Task: estimate the DFT (r2SCAN) result for an O atom (bonded to 2 In and 1 Ga; 3.76 Å from the defect) at an O vacancy holding one H (charge -1; as H on metal; the missing O was bonded to 2 In and 1 Zn; nearest metals In at 1.6 Å, In at 1.8 Å, Zn at 2.2 Å, Zn at 2.6 Å and In at 3.4 Å) in amorphous InGaZnO4 with a low mass density of 5.24 g cm⁻³ (remark: such values missed their lab check; a learned potential made the glass; metals trap two of the electrons, and in HSE06 such forms are almost never as stable as charge +1).
Answer: quadrupole coupling C_Q of ¹⁷O 6.53 MHz and field-gradient asymmetry η 0.36

Task: estimate the LAK on r²SCAN geometries result for an O atom (neighbours In at 2.14 Å (which has 6 O), In at 2.19 Å (6 O), In at 2.21 Å (6 O), In at 2.35 Å (5 O); 3.03 Å from the defect) at interstitial H (charge -1; as H on metal; nearest metals In at 1.7 Å, In at 2.1 Å, In at 3.1 Å, In at 3.5 Å and Ga at 4.0 Å) in amorphous mixed oxide of indium, gallium and zinc in the atomic proportions 3:1:1 (remark: such values missed their lab check; a learned potential made the glass; usually not the lowest form at this charge; includes a lasting rearrangement of the glass).
Answer: quadrupole coupling C_Q of ¹⁷O 2.21 MHz and field-gradient asymmetry η 0.58

Task: estimate the LAK on r²SCAN geometries result for an O atom (bonded to 2 In and 1 Ga; 3.79 Å from the defect) at interstitial H (charge -1; as a hydroxyl; nearest metals In at 2.7 Å, In at 2.7 Å, Ga at 2.9 Å, In at 3.0 Å and In at 3.0 Å) in amorphous In-Ga oxide (In:Ga = 1:1) (remark: such values missed their lab check; a learned potential made the glass; metals trap two of the electrons, and in HSE06 such forms are almost never as stable as charge +1).
Answer: quadrupole coupling C_Q of ¹⁷O 3.78 MHz

Q: What does HSE06 on r²SCAN geometries give for an O atom (bonded to 2 Ga and 1 Zn at 1.82 to 1.91 Å) in amorphous mixed oxide of indium, gallium and zinc in the atomic proportions 1:1:2 (defect-free, melt-quenched sample 1) (remark: such values missed their lab check; a learned potential made the glass)?
A: The quadrupole coupling C_Q of ¹⁷O is 6.17 MHz.

Task: estimate the HSE06 on r²SCAN geometries result for an O atom (bonded to 4 In; 3.51 Å from the defect) at an O vacancy holding one H (charge -1; as H on metal; the missing O was bonded to 2 In and 1 Ga; nearest metals In at 2.0 Å, In at 2.0 Å, In at 3.4 Å, In at 3.4 Å and In at 3.5 Å) in amorphous In-Ga oxide (In:Ga = 3:1) (remark: such values missed their lab check; a learned potential made the glass; metals trap two of the electrons, and in HSE06 such forms are almost never as stable as charge +1).
Answer: quadrupole coupling C_Q of ¹⁷O 1.30 MHz

Q: What does LAK on r²SCAN geometries give for an O atom (bonded to 3 Ga; 3.78 Å from the defect) at an O vacancy (charge +2; the missing O was bonded to 3 Ga; nearest metals Ga at 2.6 Å, Ga at 2.8 Å, Ga at 2.8 Å, Ga at 3.0 Å and Ga at 3.2 Å) in amorphous Ga2O3 (remark: such values missed their lab check; a learned potential made the glass)?
A: The quadrupole coupling C_Q of ¹⁷O is 4.67 MHz.

Task: estimate the LAK on r²SCAN geometries result for an O atom (bonded to 1 Ga and 4 Zn; to 4 Zn without the defect; 3.57 Å from the defect) at interstitial H (charge -1; as H on metal; nearest metals Zn at 1.6 Å, Ga at 2.2 Å, Zn at 2.7 Å, Ga at 2.9 Å and In at 3.0 Å) in amorphous mixed oxide of indium, gallium and zinc in the atomic proportions 1:3:2 (remark: such values missed their lab check; a learned potential made the glass; usually not the lowest form at this charge).
Answer: quadrupole coupling C_Q of ¹⁷O 3.40 MHz

Q: What does DFT (r2SCAN) give for an O atom (bonded to 4 In; 3.30 Å from the defect) at interstitial H (charge -1; as H on metal; nearest metals In at 1.9 Å, In at 1.9 Å, In at 2.6 Å, In at 2.6 Å and In at 3.8 Å) in amorphous In2O3 (remark: such values missed their lab check; a learned potential made the glass; usually not the lowest form at this charge)?
A: The quadrupole coupling C_Q of ¹⁷O is 1.19 MHz and the field-gradient asymmetry η is 0.86.

Task: estimate the HSE06 on r²SCAN geometries result for an O atom (bonded to 3 In and 1 Zn; 2.36 Å from the defect) at an O vacancy (charge +2; the missing O was bonded to 4 In; nearest metals In at 2.2 Å, In at 2.4 Å, In at 2.4 Å, In at 2.4 Å and Zn at 3.6 Å) in amorphous In-Ga-Zn oxide (In:Ga:Zn = 5:1:3) (remark: such values missed their lab check; a learned potential made the glass; the sign means little, as η is near 1).
Answer: quadrupole coupling C_Q of ¹⁷O 3.00 MHz

Q: What does LAK on r²SCAN geometries give for an O atom (bonded to 3 In and 1 Zn; 3.80 Å from the defect) at interstitial H (charge -1; as H on metal; nearest metals In at 1.8 Å, In at 2.1 Å, In at 2.7 Å, Zn at 3.1 Å and Zn at 3.4 Å) in amorphous In-Zn mixed oxide with a molar In-to-Zn ratio of 2:1 (remark: such values missed their lab check; a learned potential made the glass; usually not the lowest form at this charge)?
A: The quadrupole coupling C_Q of ¹⁷O is -3.67 MHz.

Task: estimate the r²SCAN with semicore states result for an O atom (bonded to 1 In and 2 Ga at 1.87 to 2.17 Å) in amorphous mixed oxide of indium, gallium and zinc in the atomic proportions 2:3:1 (defect-free, melt-quenched sample 1) (remark: such values missed their lab check; a learned potential made the glass).
Answer: quadrupole coupling C_Q of ¹⁷O 4.21 MHz

Q: What does DFT (r2SCAN) give for an O atom (bonded to 4 Zn; 2.66 Å from the defect) at an O vacancy holding two H (charge 0; as two H on metals; the missing O was bonded to 2 Ga and 1 Zn; nearest metals Zn at 1.9 Å, Ga at 1.9 Å, Ga at 2.1 Å, Ga at 3.0 Å and Ga at 3.1 Å) in amorphous mixed oxide of indium, gallium and zinc in the atomic proportions 1:1:4 (remark: such values missed their lab check; a learned potential made the glass; includes a lasting rearrangement of the glass)?
A: The quadrupole coupling C_Q of ¹⁷O is 2.80 MHz and the field-gradient asymmetry η is 0.57.

Task: estimate the DFT (r2SCAN) result for an O atom (bonded to 2 In and 1 Ga; 3.12 Å from the defect) at interstitial H (charge +1; as a hydroxyl; nearest metals Zn at 2.4 Å, Zn at 2.4 Å, In at 2.7 Å, In at 3.4 Å and Ga at 3.5 Å) in amorphous mixed oxide of indium, gallium and zinc in the atomic proportions 2:2:1 (remark: such values missed their lab check; a learned potential made the glass).
Answer: quadrupole coupling C_Q of ¹⁷O 4.04 MHz and field-gradient asymmetry η 0.56

Task: estimate the DFT (r2SCAN) result for an O atom (bonded to 3 In; 2.93 Å from the defect) at an O vacancy holding one H (charge +1; as H on metal; the missing O was bonded to 3 In and 1 Ga; nearest metals Ga at 1.8 Å, In at 2.4 Å, In at 2.5 Å, In at 2.5 Å and Ga at 3.6 Å) in amorphous In-Ga-Zn oxide (In:Ga:Zn = 2:1:2) (remark: such values missed their lab check; a learned potential made the glass).
Answer: quadrupole coupling C_Q of ¹⁷O 5.26 MHz and field-gradient asymmetry η 0.35

Q: What does DFT (r2SCAN) give for an O atom (of a hydroxyl; neighbours In at 2.14 Å (which has 6 O), In at 2.18 Å (6 O), In at 2.22 Å (6 O); H at 1.020 Å; 1.02 Å from the defect) at interstitial H (charge -1; as a hydroxyl; nearest metals Zn at 2.4 Å, Zn at 2.6 Å, Ga at 2.7 Å, In at 2.8 Å and In at 2.8 Å) in amorphous mixed oxide of indium, gallium and zinc in the atomic proportions 4:2:3 (remark: such values missed their lab check; a learned potential made the glass; metals trap two of the electrons, and in HSE06 such forms are almost never as stable as charge +1)?
A: The quadrupole coupling C_Q of ¹⁷O is -3.59 MHz and the field-gradient asymmetry η is 0.37.

Task: estimate the DFT (r2SCAN) result for an O atom (bonded to 4 Zn; 3.00 Å from the defect) at an O vacancy (charge 0; the missing O was bonded to 4 Zn; nearest metals Zn at 1.5 Å, Zn at 1.8 Å, Zn at 2.0 Å, Zn at 2.4 Å and Zn at 3.2 Å) in amorphous In-Zn mixed oxide with a molar In-to-Zn ratio of 1:5 (remark: such values missed their lab check; a learned potential made the glass).
Answer: quadrupole coupling C_Q of ¹⁷O 2.18 MHz and field-gradient asymmetry η 0.86